Computed values

According to LDA, PtCuSn2 intermetallic (space group P-3m1, trigonal) has a density of states within about 0.2 eV of the Fermi level of 0.368 states/eV per atom and a mean Fermi velocity of 9.103 10⁵ m/s.